Calculated properties

[MACE-MPA-0 (machine-learned potential)] Fe1 Mn1 Ni2 [C2/m, No. 12], [100] axis strained uniaxially by -1% (remark: not the ground state): strain energy = 1.112 meV/atom, uniaxial stress (tension positive) = -3.137 GPa
[PET-OMat-S+D3(BJ) (machine-learned potential)] Ta2O5 [Cmmm], -0.8% uniaxial strain along [001]: strain energy = 2.003 meV/atom, uniaxial stress (tension positive) = -5.764 GPa
[DFT (PBEsol)] Ga1 In1 Se2 [I222, No. 23], (001) in-plane biaxial strain of +1.5%, no out-of-plane cell relaxation: strain energy = 2.558 meV/atom, average in-plane normal stress (+ tensile, − compressive) = 1.183 GPa
[SevenNet-l3i5 (machine-learned potential)] Cr3 Mo2 N6 W1 [Cm, No. 8], [010] axis strained uniaxially by -1%: strain energy = 0.939 meV/atom, uniaxial stress (tension positive) = -3.325 GPa
[DFT (PBEsol)] Cd1 S1 Se1 Sn1, nanosheet, isotropic in-plane strain of -0.8%: strain energy = 0.788 meV/atom, mean in-plane 2D stress (positive = tensile) = -0.226 N/m
[PET-MAD-S 1.6 (machine-learned potential)] TiO2-II [Pbcn], -3% biaxial strain in the (010) plane: strain energy = 20.76 meV/atom, average in-plane normal stress (+ tensile, − compressive) = -11.02 GPa
[WC] Al1 Ga1 O3 [R32, No. 155], -3.6% isotropic strain within the (10-10) plane (remark: doubtful: it includes the strain energy of another functional's geometry): strain energy = 14.51 meV/atom
[MACE-MPA-0 (machine-learned potential)] IrMn [P4/mmm], -3% uniaxial strain along [110]: strain energy = 7.371 meV/atom, uniaxial stress (tension positive) = -5.903 GPa
[MACE-MPA-0 (machine-learned potential)] B5 Ga1 P6 [Cm, No. 8], +1.5% isotropic strain within the (001) plane: strain energy = 5.093 meV/atom, average in-plane normal stress (+ tensile, − compressive) = 4.118 GPa
[PET-OMat-S (machine-learned potential)] hexagonal ZnS, (11-20) in-plane biaxial strain of -3.6%, no out-of-plane cell relaxation: strain energy = 29.17 meV/atom, average in-plane normal stress (+ tensile, − compressive) = -6.792 GPa
[SevenNet-0 (machine-learned potential)] Ag1 Cr1 S2 [R3m, No. 160], +1.5% axial strain along [1-100] at fixed cross-section: strain energy = 1.154 meV/atom, uniaxial stress (tension positive) = 1.321 GPa
[PET-OMat-S (machine-learned potential)] CuAu-type MgIn, +1% isotropic strain within the (110) plane (remark: doubtful: it relaxed to a cell whose proportions differ from the given one's by over 8%): strain energy = 0.645 meV/atom, average in-plane normal stress (+ tensile, − compressive) = 0.458 GPa
[DFT-LDA] 2H-WSe2 [P6_3/mmc, No. 194], +2% isotropic strain within the (0001) plane: strain energy = 11.08 meV/atom, average in-plane normal stress (+ tensile, − compressive) = 4.606 GPa
[DFT (PBEsol)] Al2 As3 In4 P3 [Pmm2, No. 25], (001) in-plane biaxial strain of -3%, no out-of-plane cell relaxation: strain energy = 22.56 meV/atom, average in-plane normal stress (+ tensile, − compressive) = -5.134 GPa
[SevenNet-l3i5 (machine-learned potential)] Fe1 Ni2 O3 [P-3m1, No. 164], -0.8% isotropic strain within the (10-10) plane (remark: not the ground state): strain energy = 1.213 meV/atom, average in-plane normal stress (+ tensile, − compressive) = -2.503 GPa
[SevenNet-l3i5 (machine-learned potential)] Te1 Zn1 [F-43m, No. 216], -1% isotropic strain within the (110) plane: strain energy = 1.575 meV/atom, average in-plane normal stress (+ tensile, − compressive) = -0.859 GPa
[DFT (PBE)] Cd1 F2 [P4_2/mnm, No. 136], -1.2% isotropic strain within the (001) plane: strain energy = 1.328 meV/atom, average in-plane normal stress (+ tensile, − compressive) = -1.091 GPa
[PET-OMat-S (machine-learned potential)] Fe3 Li3 Nb1 O8 [R-3m, No. 166], +1.5% axial strain along [0001] at fixed cross-section: strain energy = 0.995 meV/atom, uniaxial stress (tension positive) = 1.978 GPa
[DFT (PBEsol)] Ag3 Li1 O2 [Ibam, No. 72], +0.75% isotropic strain within the (001) plane: strain energy = 0.490 meV/atom, average in-plane normal stress (+ tensile, − compressive) = 0.993 GPa
[PBE+D3] Ag1 Cu1 Se3 Sn1 [Cm, No. 8], [100] axis strained uniaxially by -1.5%: strain energy = 0.993 meV/atom, uniaxial stress (tension positive) = -0.870 GPa
[DFT (PBEsol)] F5 Mo2 N5 Sn2 [Pm, No. 6], shear strain of +2.25% between the [001] and [010] directions (remark: doubtful: the cells may differ in a second way, such as a distortion that only some of them made, so their differences needn't come from the stated change): strain energy = -19.71 meV/atom, shearing stress = 0.465 GPa
[PET-OMat-S (machine-learned potential)] C38-type MnAlGe, [001] axis strained uniaxially by -3%: strain energy = 9.086 meV/atom, uniaxial stress (tension positive) = -6.588 GPa
[GFN1-xTB (tight binding)] As1 B1 [P6_3/mmc, No. 194], [11-20] axis strained uniaxially by +3%: strain energy = 15.24 meV/atom, uniaxial stress (tension positive) = 9.275 GPa
[DFT (PBEsol)] S1 Sn1 [Pnma, No. 62], -3% isotropic strain within the (100) plane: strain energy = 13.64 meV/atom, average in-plane normal stress (+ tensile, − compressive) = -3.089 GPa